Relaxed structures from a DFT study of Li on Ga's site next to S on N's site in GaN (P63mc)

They can include metastable forms and reference structures, such as a clean host or a free molecule. Learned potentials proposed many of the starting structures, and made any amorphous part.

A periodic cell (Ga149LiN149S, charge +1, net moment 2 μB), relaxed in HSE06:
300
Lattice="15.9242 0 0 -7.9621 13.7908 0 0 0 15.534" pbc="T T T"
Ga 3.241 1.875 0.02
Ga 12.682 1.875 0.02
Ga -4.772 10.096 -0.001
Ga 4.771 10.096 -0.001
Ga 7.962 10.093 0.004
Ga -6.361 12.803 0.029
Ga 6.36 12.803 0.029
Ga -3.176 12.868 0.001
Ga 3.176 12.868 0.001
S 0 1.791 1.653
N 6.385 1.842 1.948
N 9.538 1.842 1.948
N -1.617 4.634 1.944
N 1.616 4.634 1.944
N -3.197 7.363 1.948
N 0 7.36 1.947
N 3.197 7.363 1.948
N -1.593 10.112 1.95
N 1.592 10.112 1.95
N 3.237 1.837 1.963
N 12.687 1.837 1.963
N 4.779 4.596 1.951
N 7.962 4.598 1.95
N 11.144 4.596 1.951
N 6.372 7.351 1.951
N 9.551 7.351 1.951
N -4.773 10.092 1.95
N 4.772 10.092 1.95
N 7.962 10.104 1.956
N -6.342 12.809 1.969
N 6.341 12.809 1.969
N -3.179 12.866 1.956
N 0 12.871 1.951
N 3.179 12.866 1.956
Ga 1.774 0.805 2.649
Ga 14.15 0.805 2.649
Ga 4.825 0.912 2.599
Ga 7.962 0.916 2.592
Ga 11.098 0.912 2.599
Ga 3.189 3.689 2.595
Ga 6.373 3.681 2.588
Ga 9.551 3.681 2.588
Ga 12.734 3.689 2.595
Ga 0 3.867 2.616
Ga 4.78 6.436 2.587
Ga 7.962 6.433 2.589
Ga 11.143 6.436 2.587
Ga -1.608 6.468 2.582
Ga 1.607 6.468 2.582
Ga -3.18 9.189 2.591
Ga 0 9.196 2.584
Ga 3.179 9.189 2.591
Ga 6.368 9.183 2.592
Ga 9.555 9.183 2.592
Ga -4.742 11.905 2.603
Ga -1.584 11.945 2.59
Ga 1.584 11.945 2.59
Ga 4.741 11.905 2.603
Ga 7.962 11.928 2.614
N 4.783 0.915 4.547
N 7.962 0.917 4.543
N 11.14 0.915 4.547
N 0 3.683 4.537
N 3.185 3.675 4.545
N 6.37 3.675 4.54
N 9.553 3.675 4.54
N 12.739 3.675 4.545
N -1.594 6.437 4.537
N 1.593 6.437 4.537
N 4.777 6.435 4.539
N 7.962 6.434 4.541
N 11.146 6.435 4.539
N -3.183 9.192 4.542
N 0 9.194 4.537
N 3.182 9.192 4.542
N 6.368 9.191 4.543
N 9.555 9.191 4.543
N -1.591 11.949 4.541
N 1.59 11.949 4.541
N 1.609 0.904 4.558
N 14.314 0.904 4.558
N -4.772 11.944 4.551
N 4.771 11.944 4.551
N 7.962 11.948 4.557
Ga 0 1.835 5.157
Ga 3.202 1.843 5.195
Ga 6.376 1.84 5.183
Ga 9.548 1.84 5.183
Ga 12.721 1.843 5.195
Ga -1.603 4.605 5.184
Ga 1.602 4.605 5.184
Ga 4.782 4.599 5.177
Ga 7.962 4.597 5.178
Ga 11.141 4.599 5.177
Ga -3.187 7.355 5.178
Ga 0 7.358 5.174
Ga 3.186 7.355 5.178
Ga 6.37 7.351 5.179
Ga 9.554 7.351 5.179
Ga -4.775 10.102 5.185
Ga -1.591 10.111 5.179
Ga 1.59 10.111 5.179
Ga 4.774 10.102 5.185
Ga 7.962 10.1 5.184
Ga -6.364 12.849 5.201
Ga 6.363 12.849 5.201
Ga -3.178 12.866 5.185
Ga 0 12.869 5.181
Ga 3.177 12.866 5.185
N 0 1.837 7.113
N 3.186 1.838 7.139
N 6.371 1.839 7.133
N 9.553 1.839 7.133
N 12.737 1.838 7.139
N -1.593 4.597 7.13
N 1.592 4.597 7.13
N 4.779 4.598 7.127
N 7.962 4.597 7.129
N 11.144 4.598 7.127
N -3.187 7.355 7.128
N 0 7.357 7.124
N 3.186 7.355 7.128
N 6.37 7.354 7.13
N 9.554 7.354 7.13
N -4.778 10.111 7.134
N -1.593 10.113 7.13
N 1.592 10.113 7.13
N 4.777 10.111 7.134
N 7.962 10.109 7.134
N -6.369 12.868 7.144
N -3.184 12.87 7.134
N 0 12.871 7.132
N 3.183 12.87 7.134
N 6.368 12.868 7.144
Ga 1.591 0.921 7.767
Ga 4.783 0.917 7.768
Ga 7.962 0.918 7.769
Ga 11.14 0.917 7.768
Ga 14.333 0.921 7.767
Ga 0 3.677 7.761
Ga 3.189 3.682 7.762
Ga 6.371 3.679 7.767
Ga 9.553 3.679 7.767
Ga 12.734 3.682 7.762
Ga -1.592 6.441 7.761
Ga 1.591 6.441 7.761
Ga 4.778 6.436 7.766
Ga 7.962 6.435 7.766
Ga 11.146 6.436 7.766
Ga -3.183 9.192 7.767
Ga 0 9.194 7.765
Ga 3.182 9.192 7.767
Ga 6.369 9.19 7.769
Ga 9.555 9.19 7.769
Ga -4.771 11.947 7.77
Ga -1.59 11.949 7.768
Ga 1.589 11.949 7.768
Ga 4.77 11.947 7.77
Ga 7.962 11.943 7.77
N 1.589 0.923 9.728
N 4.781 0.918 9.719
N 7.962 0.919 9.72
N 11.142 0.918 9.719
N 14.334 0.923 9.728
N 0 3.68 9.716
N 3.19 3.681 9.71
N 6.37 3.679 9.719
N 9.553 3.679 9.719
N 12.733 3.681 9.71
N -1.593 6.443 9.709
N 1.592 6.443 9.709
N 4.777 6.437 9.717
N 7.962 6.436 9.718
N 11.146 6.437 9.717
N -3.185 9.196 9.718
N 0 9.196 9.717
N 3.184 9.196 9.718
N 6.37 9.194 9.721
N 9.554 9.194 9.721
N 7.962 11.948 9.72
N -4.775 11.951 9.721
N -1.592 11.952 9.72
N 1.591 11.952 9.72
N 4.774 11.951 9.721
Ga 3.195 1.847 10.336
Ga 12.728 1.847 10.336
Ga -1.601 4.608 10.337
Ga 1.6 4.608 10.337
Ga -6.369 12.863 10.339
Ga 6.368 12.863 10.339
Ga 6.372 1.842 10.353
Ga 9.551 1.842 10.353
Ga 0 1.852 10.353
Ga 4.78 4.601 10.354
Ga 7.962 4.599 10.354
Ga 11.143 4.601 10.354
Ga -3.186 7.357 10.351
Ga 0 7.358 10.352
Ga 3.185 7.357 10.351
Ga 6.37 7.354 10.354
Ga 9.554 7.354 10.354
Ga -4.777 10.11 10.354
Ga -1.592 10.113 10.353
Ga 1.591 10.113 10.354
Ga 4.776 10.11 10.354
Ga 7.962 10.108 10.357
Ga -3.182 12.871 10.355
Ga 0 12.871 10.354
Ga 3.181 12.871 10.355
N 3.197 1.848 12.294
N 6.371 1.842 12.306
N 9.552 1.842 12.307
N 12.726 1.848 12.294
N 0 1.856 12.344
N -1.614 4.615 12.277
N 1.614 4.615 12.277
N 4.78 4.599 12.307
N 7.962 4.599 12.307
N 11.143 4.599 12.307
N -3.191 7.362 12.302
N 0 7.358 12.303
N 3.19 7.362 12.302
N 6.371 7.356 12.307
N 9.552 7.356 12.307
N -4.779 10.114 12.307
N -1.593 10.116 12.306
N 1.592 10.116 12.306
N 4.778 10.114 12.307
N 7.962 10.114 12.312
N -6.37 12.861 12.299
N -3.185 12.873 12.309
N 0 12.873 12.307
N 3.185 12.873 12.309
N 6.369 12.861 12.299
Ga 1.612 0.915 12.853
Ga 4.786 0.92 12.938
Ga 7.962 0.92 12.938
Ga 11.137 0.92 12.938
Ga 14.312 0.916 12.853
Ga 3.185 3.69 12.938
Ga 6.371 3.681 12.942
Ga 9.553 3.681 12.942
Ga 12.739 3.69 12.938
Ga 0 3.762 12.927
Ga -1.598 6.447 12.942
Ga 1.597 6.447 12.942
Ga 4.778 6.439 12.94
Ga 7.962 6.437 12.941
Ga 11.146 6.44 12.94
Ga -3.184 9.195 12.939
Ga 0 9.195 12.941
Ga 3.183 9.195 12.939
Ga 6.368 9.191 12.942
Ga 9.555 9.191 12.942
Ga -4.77 11.946 12.938
Ga 4.77 11.946 12.938
Ga 7.962 11.947 12.943
Ga -1.59 11.951 12.942
Ga 1.59 11.951 12.942
N 1.793 0.797 14.822
N 14.13 0.798 14.822
N 0 3.809 14.814
N 4.793 0.916 14.894
N 7.962 0.917 14.892
N 11.131 0.916 14.894
Li 0 1.931 14.901
N 3.184 3.684 14.897
N 6.369 3.68 14.897
N 9.554 3.68 14.897
N 12.739 3.684 14.897
N 4.78 6.44 14.894
N 7.962 6.437 14.895
N 11.144 6.44 14.894
N -1.608 6.463 14.892
N 1.607 6.463 14.892
N -3.185 9.2 14.891
N 0 9.2 14.893
N 3.184 9.2 14.891
N 6.369 9.192 14.897
N 9.554 9.192 14.897
N -4.765 11.939 14.895
N 4.765 11.939 14.895
N 7.962 11.946 14.906
N -1.591 11.953 14.896
N 1.59 11.953 14.896
Ga 6.384 1.846 15.531
Ga 9.54 1.846 15.531
Ga -1.566 4.606 15.506
Ga 1.566 4.606 15.506
Ga 4.778 4.607 15.531
Ga 7.962 4.601 15.531
Ga 11.145 4.607 15.531
Ga -3.19 7.362 15.528
Ga 0 7.357 15.52
Ga 3.189 7.362 15.528
Ga 6.371 7.351 15.532
Ga 9.552 7.351 15.532
Ga -1.591 10.112 15.529
Ga 1.59 10.112 15.529
Ga 0 12.87 15.531

A periodic cell (Ga149LiN149S, net moment 1 μB), relaxed in HSE06:
300
Lattice="15.9242 0 0 -7.9621 13.7908 0 0 0 15.534" pbc="T T T"
Ga 12.69 1.875 0.024
Ga 11.145 4.607 -0.001
Ga 7.97 10.106 -0.001
Ga 6.377 12.81 0.024
Ga 3.18 12.869 0.001
S -0.037 1.818 1.734
N 3.229 1.835 1.947
N 6.383 1.844 1.949
N 1.611 4.637 1.947
N -0.002 7.362 1.95
N 3.196 7.364 1.949
N -3.18 12.866 1.95
N 9.533 1.844 1.95
N 12.674 1.84 1.969
N -1.625 4.645 1.952
N 4.776 4.596 1.951
N 7.959 4.599 1.952
N 11.14 4.599 1.955
N -3.202 7.367 1.951
N 6.37 7.352 1.952
N 9.549 7.352 1.952
N -4.775 10.093 1.951
N -1.594 10.112 1.95
N 1.592 10.112 1.951
N 4.771 10.092 1.95
N 7.96 10.107 1.955
N -6.345 12.819 1.952
N 6.338 12.815 1.969
N -0.001 12.871 1.951
N 3.177 12.867 1.958
Ga 1.764 0.811 2.635
Ga 4.811 0.916 2.582
Ga 7.955 0.917 2.59
Ga 11.092 0.913 2.6
Ga 3.183 3.677 2.581
Ga 6.368 3.68 2.585
Ga 9.547 3.682 2.589
Ga 12.732 3.69 2.598
Ga -0.008 3.88 2.635
Ga 4.778 6.433 2.585
Ga 7.96 6.434 2.588
Ga 11.141 6.439 2.588
Ga -1.613 6.474 2.585
Ga 1.607 6.467 2.582
Ga -3.185 9.194 2.589
Ga -0.002 9.197 2.584
Ga 3.179 9.189 2.59
Ga 6.37 9.186 2.589
Ga 9.554 9.187 2.588
Ga -4.754 11.915 2.585
Ga -1.591 11.948 2.584
Ga 1.582 11.946 2.589
Ga 4.744 11.907 2.6
Ga 7.969 11.939 2.598
Ga 14.134 0.805 2.666
N 4.781 0.917 4.539
N 7.959 0.917 4.543
N 3.182 3.676 4.539
N 6.369 3.676 4.539
N 9.551 3.676 4.542
N 12.736 3.676 4.55
N -1.597 6.442 4.542
N 1.592 6.44 4.539
N 4.776 6.435 4.539
N 7.96 6.435 4.542
N 11.144 6.436 4.542
N -3.185 9.194 4.543
N -0.001 9.195 4.539
N 3.181 9.193 4.543
N 6.367 9.192 4.542
N 9.553 9.192 4.542
N -4.774 11.945 4.542
N 1.588 11.95 4.543
N 7.959 11.95 4.55
N -1.592 11.95 4.539
N 1.606 0.906 4.556
N 11.135 0.916 4.55
N 14.302 0.902 4.576
N -0.005 3.696 4.556
N 4.768 11.944 4.55
Ga -0.004 1.837 5.152
Ga 3.198 1.843 5.187
Ga 6.37 1.839 5.178
Ga 9.544 1.84 5.185
Ga 12.715 1.845 5.203
Ga -1.606 4.609 5.192
Ga 1.603 4.606 5.187
Ga 4.778 4.597 5.172
Ga 7.958 4.597 5.178
Ga 11.139 4.6 5.179
Ga -3.189 7.358 5.18
Ga -0.001 7.359 5.176
Ga 3.185 7.355 5.178
Ga 6.368 7.352 5.178
Ga 9.552 7.353 5.179
Ga -4.777 10.108 5.18
Ga -1.593 10.113 5.178
Ga 1.589 10.111 5.179
Ga 4.773 10.103 5.185
Ga 7.961 10.105 5.179
Ga 6.363 12.848 5.203
Ga -6.366 12.853 5.192
Ga -3.183 12.868 5.176
Ga -0.003 12.869 5.179
Ga 3.176 12.866 5.186
N -0.002 1.838 7.11
N 3.187 1.839 7.131
N 6.37 1.839 7.129
N 9.551 1.839 7.135
N 12.733 1.839 7.145
N -1.597 4.599 7.136
N 1.593 4.599 7.131
N 4.779 4.598 7.124
N 7.961 4.597 7.13
N 11.142 4.598 7.13
N -3.188 7.355 7.13
N -0.001 7.357 7.127
N 3.185 7.355 7.129
N 6.369 7.354 7.13
N 9.553 7.354 7.131
N -4.779 10.11 7.13
N -1.593 10.113 7.13
N 1.591 10.113 7.131
N 4.776 10.11 7.135
N 7.961 10.109 7.13
N -6.37 12.867 7.136
N -3.184 12.87 7.127
N -0.001 12.871 7.131
N 3.182 12.87 7.135
N 6.367 12.866 7.145
Ga 1.59 0.92 7.761
Ga 4.78 0.916 7.765
Ga 7.959 0.918 7.769
Ga 11.14 0.917 7.773
Ga 14.334 0.921 7.767
Ga 0 3.675 7.761
Ga 3.189 3.68 7.763
Ga 6.368 3.678 7.766
Ga 9.551 3.679 7.77
Ga 12.733 3.682 7.769
Ga -1.593 6.441 7.767
Ga 1.591 6.44 7.765
Ga 4.777 6.435 7.766
Ga 7.961 6.435 7.767
Ga 11.145 6.437 7.768
Ga -3.185 9.194 7.768
Ga -0.001 9.194 7.768
Ga 3.183 9.192 7.769
Ga 6.369 9.19 7.77
Ga 9.554 9.192 7.768
Ga -4.773 11.949 7.767
Ga 1.589 11.95 7.77
Ga 4.771 11.947 7.773
Ga 7.963 11.944 7.769
Ga -1.593 11.951 7.768
N 1.593 0.92 9.712
N 4.782 0.916 9.712
N 7.963 0.919 9.72
N 11.144 0.918 9.722
N 14.336 0.922 9.722
N 0.001 3.678 9.712
N 3.19 3.68 9.706
N 6.37 3.678 9.717
N 9.554 3.678 9.721
N 12.734 3.68 9.714
N -1.593 6.441 9.713
N 1.592 6.442 9.712
N 4.777 6.436 9.717
N 7.962 6.435 9.719
N 11.146 6.436 9.719
N -3.184 9.194 9.718
N 0 9.195 9.719
N 3.185 9.195 9.72
N 6.37 9.193 9.721
N 9.554 9.193 9.719
N -4.773 11.949 9.713
N 7.962 11.946 9.714
N -1.592 11.952 9.719
N 1.592 11.952 9.721
N 4.774 11.95 9.722
Ga 3.192 1.842 10.342
Ga 12.735 1.844 10.343
Ga -1.595 4.602 10.344
Ga 1.599 4.601 10.342
Ga -6.367 12.866 10.344
Ga 6.372 12.865 10.343
Ga 0.009 1.844 10.361
Ga 6.369 1.839 10.355
Ga 9.552 1.84 10.357
Ga 4.777 4.597 10.356
Ga 7.96 4.597 10.356
Ga 11.145 4.599 10.358
Ga -3.185 7.356 10.356
Ga 0 7.355 10.356
Ga 3.185 7.355 10.355
Ga 6.369 7.354 10.356
Ga 9.554 7.355 10.356
Ga -4.776 10.113 10.356
Ga -1.593 10.113 10.356
Ga 1.591 10.112 10.356
Ga 4.777 10.11 10.357
Ga 7.963 10.11 10.358
Ga -3.185 12.871 10.356
Ga -0.001 12.871 10.356
Ga 3.183 12.87 10.358
N 0.014 1.847 12.321
N 3.205 1.848 12.279
N 6.375 1.84 12.305
N 9.556 1.84 12.309
N 12.733 1.845 12.297
N -1.609 4.609 12.282
N 1.61 4.61 12.279
N 4.781 4.599 12.306
N 7.963 4.597 12.308
N 11.145 4.598 12.31
N -3.188 7.358 12.305
N 0.001 7.356 12.306
N 3.189 7.359 12.305
N 6.37 7.355 12.308
N 9.553 7.354 12.307
N -4.776 10.109 12.305
N -1.592 10.114 12.307
N 1.593 10.115 12.308
N 4.779 10.113 12.309
N 7.962 10.111 12.31
N -6.367 12.851 12.282
N -3.184 12.872 12.306
N 0.001 12.871 12.308
N 3.187 12.872 12.312
N 6.372 12.863 12.297
Ga 1.636 0.898 12.938
Ga 4.78 0.922 12.945
Ga 7.962 0.92 12.941
Ga 11.146 0.921 12.941
Ga 14.339 0.923 12.866
Ga 0.003 3.726 12.938
Ga 3.183 3.677 12.94
Ga 6.369 3.678 12.943
Ga 9.554 3.68 12.945
Ga 12.744 3.685 12.942
Ga -1.595 6.438 12.946
Ga 1.596 6.436 12.945
Ga 4.777 6.435 12.943
Ga 7.962 6.436 12.943
Ga 11.147 6.438 12.943
Ga -3.184 9.194 12.942
Ga 0 9.193 12.944
Ga 3.185 9.194 12.941
Ga 6.371 9.192 12.945
Ga 9.557 9.193 12.943
Ga -4.776 11.949 12.946
Ga -1.594 11.952 12.944
Ga 1.591 11.951 12.945
Ga 4.778 11.95 12.941
Ga 7.971 11.952 12.942
N 1.701 0.848 14.823
N 14.123 0.799 14.818
N -0.008 3.808 14.823
N 4.805 0.92 14.895
N 7.967 0.918 14.894
N 11.134 0.918 14.898
N 3.184 3.677 14.894
N 6.371 3.68 14.896
N 9.554 3.681 14.899
N 12.736 3.686 14.902
N 4.78 6.436 14.896
N 7.962 6.436 14.896
N 11.143 6.439 14.896
N -1.609 6.462 14.896
N 1.607 6.46 14.895
N -3.183 9.195 14.893
N 0.001 9.199 14.896
N 3.186 9.199 14.894
N 6.372 9.192 14.899
N 9.555 9.188 14.896
N -4.763 11.924 14.896
N 4.769 11.941 14.898
N 7.968 11.945 14.902
N -1.588 11.951 14.896
N 1.593 11.952 14.898
Li 0.131 1.914 15.029
Ga 3.168 1.819 15.504
Ga 6.375 1.841 15.527
Ga 9.541 1.845 15.531
Ga -1.564 4.603 15.511
Ga 1.567 4.593 15.504
Ga 4.769 4.592 15.527
Ga 7.959 4.599 15.531
Ga -3.189 7.363 15.529
Ga 0 7.353 15.521
Ga 3.189 7.358 15.527
Ga 6.37 7.351 15.531
Ga 9.552 7.353 15.532
Ga -4.773 10.106 15.529
Ga -1.593 10.113 15.528
Ga 1.591 10.112 15.53
Ga 4.775 10.098 15.531
Ga -6.35 12.892 15.511
Ga -3.187 12.872 15.521
Ga -0.002 12.871 15.53

A periodic cell (Ga149LiN149S, charge -1), relaxed in HSE06:
300
Lattice="15.9242 0 0 -7.9621 13.7908 0 0 0 15.534" pbc="T T T"
Ga 0 1.832 0.001
Ga 3.182 1.839 0.001
Ga 9.552 1.844 0.001
Ga 12.74 1.839 0.002
Ga -1.615 4.565 0.003
Ga 1.605 4.565 0.004
Ga 4.779 4.596 -0.001
Ga 7.962 4.597 -0.002
Ga 11.141 4.597 0.001
Ga 3.183 7.357 0.008
Ga 6.372 7.355 -0.001
Ga 4.812 10.119 0.004
Ga 7.961 10.116 0.001
Ga 3.202 12.907 0.003
Ga 6.376 12.875 0.001
Ga -0.01 7.153 0.077
Ga 1.763 10.223 0.077
Li -1.933 10.311 0.14
N -0.001 1.837 1.955
N 3.181 1.841 1.956
N 6.369 1.842 1.95
N 9.557 1.843 1.956
N 12.741 1.838 1.956
N -1.595 4.589 1.958
N 1.595 4.591 1.958
N 4.777 4.597 1.954
N 7.961 4.598 1.954
N 11.145 4.593 1.956
N -3.187 7.348 1.958
N 0.005 7.321 1.995
N 3.185 7.355 1.961
N 6.369 7.356 1.954
N 9.552 7.355 1.95
N -4.787 10.113 1.953
N 1.625 10.126 1.995
N 4.784 10.114 1.958
N 7.958 10.115 1.956
N -6.373 12.873 1.953
N -3.19 12.88 1.953
N 0.006 12.877 1.958
N 3.191 12.878 1.958
N 6.371 12.873 1.955
N -1.605 10.121 2.08
Ga 1.594 0.917 2.588
Ga 4.778 0.914 2.583
Ga 7.96 0.917 2.582
Ga 11.146 0.925 2.592
Ga 14.332 0.919 2.591
Ga -0.001 3.675 2.591
Ga 3.188 3.673 2.593
Ga 6.371 3.675 2.586
Ga 9.554 3.678 2.589
Ga 12.735 3.676 2.592
Ga -1.611 6.43 2.606
Ga 1.603 6.426 2.614
Ga 4.781 6.434 2.589
Ga 7.965 6.437 2.586
Ga 11.149 6.439 2.582
Ga -3.169 9.205 2.583
Ga -0.032 9.213 2.567
Ga 3.199 9.19 2.614
Ga 6.376 9.194 2.593
Ga 9.559 9.196 2.583
Ga -4.77 11.948 2.577
Ga -1.594 11.933 2.582
Ga 1.588 11.971 2.606
Ga 4.779 11.955 2.591
Ga 7.965 11.953 2.588
N 1.591 0.921 4.543
N 4.775 0.927 4.541
N 7.964 0.928 4.54
N 11.148 0.922 4.545
N 14.331 0.92 4.544
N 0 3.676 4.544
N 3.186 3.678 4.545
N 6.369 3.68 4.541
N 9.553 3.679 4.544
N 12.738 3.676 4.545
N 4.78 6.434 4.543
N 7.96 6.435 4.541
N 11.141 6.431 4.54
N 0.017 9.184 4.549
N 6.37 9.193 4.545
N 9.547 9.192 4.541
N -4.78 11.954 4.538
N 4.779 11.953 4.544
N 7.961 11.953 4.543
N -1.596 6.43 4.556
N 1.601 6.428 4.559
N -3.203 9.183 4.561
N 3.195 9.191 4.559
N -1.592 11.974 4.561
N 1.596 11.958 4.556
Ga -1.594 10.114 5.136
Ga 0.001 1.837 5.179
Ga 3.186 1.838 5.177
Ga 6.369 1.839 5.174
Ga 9.552 1.841 5.177
Ga 12.739 1.839 5.18
Ga -1.594 4.594 5.18
Ga 1.594 4.59 5.183
Ga 4.779 4.596 5.179
Ga 7.961 4.598 5.177
Ga 11.144 4.598 5.177
Ga -3.194 7.355 5.176
Ga 0.001 7.357 5.176
Ga 3.191 7.352 5.185
Ga 6.372 7.355 5.179
Ga 9.554 7.356 5.174
Ga -4.781 10.113 5.171
Ga 1.591 10.112 5.176
Ga 4.784 10.116 5.183
Ga 7.964 10.113 5.177
Ga -6.367 12.87 5.173
Ga -3.187 12.875 5.171
Ga -0.005 12.879 5.176
Ga 3.187 12.875 5.18
Ga 6.372 12.872 5.179
N -0.001 1.838 7.132
N 3.183 1.841 7.13
N 6.369 1.842 7.129
N 9.555 1.841 7.131
N 12.74 1.839 7.133
N -1.593 4.59 7.131
N 1.593 4.592 7.133
N 4.777 4.597 7.133
N 7.961 4.598 7.131
N 11.145 4.596 7.131
N -3.19 7.348 7.128
N 0 7.35 7.133
N 3.19 7.353 7.134
N 6.37 7.355 7.133
N 9.552 7.355 7.129
N -4.787 10.117 7.125
N -1.594 10.114 7.112
N 1.597 10.116 7.133
N 4.782 10.116 7.133
N 7.96 10.115 7.13
N -6.374 12.874 7.127
N -3.193 12.878 7.125
N 0.003 12.88 7.128
N 3.191 12.876 7.131
N 6.37 12.873 7.132
Ga -3.19 9.195 7.741
Ga -0.006 9.198 7.75
Ga -1.595 11.956 7.741
Ga 1.592 0.919 7.766
Ga 4.777 0.92 7.765
Ga 7.961 0.923 7.767
Ga 11.146 0.922 7.767
Ga 14.332 0.92 7.768
Ga -0.001 3.675 7.768
Ga 3.186 3.676 7.769
Ga 6.37 3.677 7.768
Ga 9.554 3.678 7.768
Ga 12.737 3.678 7.767
Ga -1.599 6.432 7.754
Ga 1.595 6.432 7.758
Ga 4.78 6.434 7.771
Ga 7.963 6.436 7.768
Ga 11.144 6.436 7.767
Ga 3.189 9.193 7.758
Ga 6.372 9.194 7.769
Ga 9.554 9.194 7.765
Ga -4.779 11.954 7.761
Ga 1.593 11.96 7.754
Ga 4.779 11.954 7.768
Ga 7.963 11.953 7.766
N 1.591 0.92 9.718
N 4.776 0.925 9.715
N 7.961 0.924 9.717
N 11.146 0.923 9.719
N 14.331 0.92 9.72
N -0.001 3.677 9.72
N 3.186 3.678 9.721
N 6.369 3.679 9.721
N 9.553 3.679 9.72
N 12.736 3.677 9.719
N -1.602 6.427 9.702
N 1.601 6.429 9.708
N 4.778 6.436 9.724
N 7.961 6.436 9.721
N 11.143 6.435 9.717
N -3.2 9.19 9.689
N -0.003 9.196 9.711
N 3.195 9.19 9.708
N 6.37 9.194 9.721
N 9.549 9.192 9.715
N -4.781 11.955 9.709
N -1.596 11.967 9.689
N 1.595 11.965 9.702
N 4.778 11.953 9.72
N 7.961 11.953 9.718
Ga -0.004 7.336 10.309
Ga -1.623 10.132 10.308
Ga 1.608 10.127 10.309
Ga 0.001 1.838 10.357
Ga 3.185 1.837 10.356
Ga 6.368 1.838 10.359
Ga 9.551 1.84 10.358
Ga 12.738 1.84 10.355
Ga -1.596 4.595 10.354
Ga 1.593 4.594 10.355
Ga 4.778 4.596 10.359
Ga 7.962 4.597 10.358
Ga 11.145 4.6 10.358
Ga -3.187 7.36 10.35
Ga 3.185 7.356 10.354
Ga 6.371 7.355 10.359
Ga 9.555 7.357 10.359
Ga -4.781 10.115 10.351
Ga 4.781 10.115 10.355
Ga 7.964 10.114 10.356
Ga -6.368 12.871 10.356
Ga -3.188 12.874 10.35
Ga -0.005 12.871 10.35
Ga 3.185 12.876 10.354
Ga 6.371 12.872 10.357
N -1.628 10.134 12.238
N -0.001 1.839 12.309
N 3.182 1.841 12.306
N 6.369 1.838 12.309
N 9.553 1.84 12.308
N 12.74 1.839 12.306
N -1.593 4.592 12.306
N 1.591 4.596 12.308
N 4.776 4.599 12.311
N 7.961 4.598 12.309
N 11.145 4.598 12.308
N -0.002 7.329 12.258
N -3.181 7.352 12.294
N 3.18 7.358 12.312
N 6.368 7.355 12.311
N 9.555 7.356 12.309
N -4.787 10.12 12.289
N 1.615 10.128 12.258
N 4.778 10.115 12.308
N 7.959 10.115 12.306
N -6.374 12.874 12.306
N -3.195 12.877 12.289
N 0.005 12.87 12.294
N 3.189 12.875 12.306
N 6.37 12.873 12.309
Ga -0.018 9.204 12.694
Ga 1.594 0.918 12.945
Ga 4.775 0.912 12.949
Ga 11.145 0.924 12.942
Ga 14.331 0.92 12.945
Ga -0.002 3.676 12.946
Ga 3.185 3.674 12.944
Ga 6.37 3.674 12.947
Ga 9.554 3.678 12.947
Ga 12.735 3.677 12.942
Ga -1.601 6.435 12.939
Ga 1.587 6.435 12.94
Ga 4.776 6.437 12.948
Ga 7.965 6.437 12.948
Ga 3.183 9.2 12.94
Ga 6.373 9.196 12.944
Ga 9.56 9.199 12.949
Ga -4.774 11.95 12.944
Ga 1.589 11.96 12.939
Ga 4.778 11.955 12.946
Ga 7.964 11.952 12.945
Ga 7.96 0.91 12.953
Ga 11.154 6.443 12.953
Ga -3.192 9.201 12.98
Ga -1.602 11.955 12.98
N 1.588 0.921 14.898
N 7.976 0.938 14.901
N 11.154 0.938 14.895
N 14.331 0.92 14.898
N 4.759 0.951 14.895
N -0.002 3.67 14.901
N 3.19 3.674 14.896
N 6.369 3.682 14.899
N 9.552 3.679 14.898
N 12.727 3.663 14.895
N -1.616 6.386 14.895
N 1.609 6.398 14.898
N 4.773 6.438 14.902
N 7.958 6.434 14.899
N 11.138 6.415 14.901
N -3.299 9.148 14.863
N 3.226 9.198 14.898
N 6.375 9.192 14.896
N 9.518 9.194 14.895
S -0.124 9.266 14.928
N -4.787 11.958 14.894
N 1.624 11.998 14.895
N 4.783 11.958 14.901
N 7.959 11.955 14.898
N -1.61 12.074 14.863
Ga 6.37 1.833 15.526
Ga -3.192 7.394 15.527
Ga 9.56 7.359 15.526
Ga -4.781 10.098 15.519
Ga -6.364 12.868 15.532
Ga -3.173 12.883 15.519
Ga -0.037 12.859 15.527
